[DFT-r2SCAN] Ti8MoGa2 [Immm]: total magnetic moment per atom = 0.00 Bohr magnetons per atom
[r²SCAN+rVV10] K2BeVSe4 [Fddd]: total magnetic moment per atom = 0.12 Bohr magnetons per atom
[DFT-r2SCAN] SrEuF₄ [P4/mmm, No. 123]: total magnetic moment per atom = 1.17 Bohr magnetons per atom
[DFT-r2SCAN] Ag3MnCr8S16 [R3m]: total magnetic moment per atom = 0.93 Bohr magnetons per atom
[DFT-r2SCAN] BaCu₂V₂O₈ [P1̄, No. 2]: total magnetic moment per atom = 0.00 Bohr magnetons per atom
[r²SCAN+U] Sr₂NiO₃Cl [P4/nmm, No. 129]: total magnetic moment per atom = 0.14 Bohr magnetons per atom
[DFT-r2SCAN] Eu₂GeS₄ [P2₁/m, No. 11]: total magnetic moment per atom = 2.00 Bohr magnetons per atom
[r²SCAN+U+rVV10] CsCuFe₂Cl₈ [C2/m, No. 12]: total magnetic moment per atom = 0.00 Bohr magnetons per atom
[r²SCAN+rVV10] BaSc₂Bi₂ [I4/mmm, No. 139]: total magnetic moment per atom = 0.38 Bohr magnetons per atom
[DFT-r2SCAN] YCr₂B₆ [Immm, No. 71]: total magnetic moment per atom = 0.00 Bohr magnetons per atom
[DFT-r2SCAN] Ca2YMg [P4mm]: total magnetic moment per atom = 0.00 Bohr magnetons per atom
[r²SCAN+rVV10] Gd₇CoI₁₂ [P1, No. 1]: total magnetic moment per atom = 1.05 Bohr magnetons per atom
[DFT-r2SCAN] ScMn₂Pt₃ [C2/m, No. 12]: total magnetic moment per atom = 0.00 Bohr magnetons per atom
[r²SCAN+rVV10] KGdCl4 [P-1]: total magnetic moment per atom = 0.00 Bohr magnetons per atom
[DFT-r2SCAN] KRuIrO₆ [P312, No. 149]: total magnetic moment per atom = 0.00 Bohr magnetons per atom
[DFT-r2SCAN] Rb₂Cu₃ZnF₁₂ [R3̄m, No. 166]: total magnetic moment per atom = 0.09 Bohr magnetons per atom
[r²SCAN+rVV10] Cs₄Tc₆Se₁₃ [C2/c, No. 15]: total magnetic moment per atom = 0.00 Bohr magnetons per atom
[DFT-r2SCAN] Y₂TiTaSi₂ [P4̄m2, No. 115]: total magnetic moment per atom = 0.00 Bohr magnetons per atom
[DFT-r2SCAN] Ni₃Rh₇ [P1̄, No. 2]: total magnetic moment per atom = 0.00 Bohr magnetons per atom
[r²SCAN+rVV10] CsAg2TcCl8 [P-1]: total magnetic moment per atom = 0.00 Bohr magnetons per atom
[DFT-r2SCAN] FeRuIr4 [Pmmm]: total magnetic moment per atom = 0.45 Bohr magnetons per atom
[DFT-r2SCAN] Sc₄CoRh₂In [R3̄m, No. 166]: total magnetic moment per atom = 0.00 Bohr magnetons per atom
[r²SCAN+rVV10] La₄NiCl₅ [Immm, No. 71]: total magnetic moment per atom = 0.14 Bohr magnetons per atom
[DFT-r2SCAN] HfTi₂Al₂ [P4/mbm, No. 127]: total magnetic moment per atom = 0.00 Bohr magnetons per atom